Simulation summary

In-Ga-Zn oxide (amorphous, 2:1:3 metal atomic ratio), Zn atom (bonded to 4 O; 3.94 Å from the defect) at an O vacancy (charge 0; the missing O was bonded to 3 In; nearest metals In at 1.9 Å, In at 2.0 Å, In at 2.6 Å, Ga at 2.7 Å and Ga at 3.2 Å) | r²SCAN (remark: such values missed their lab check; a learned potential made the glass) | quadrupole coupling C_Q of ⁶⁷Zn: 12.1 MHz | field-gradient asymmetry η: 0.53
In-Ga-Zn oxide (amorphous, 5:1:6 metal atomic ratio), In atom (bonded to 6 O at 2.13 to 2.21 Å), defect-free, melt-quenched sample 6 | r2SCAN with semicore states (remark: such values missed their lab check, which had only other elements; a learned potential made the glass) | quadrupole coupling C_Q of ¹¹⁵In: 123 MHz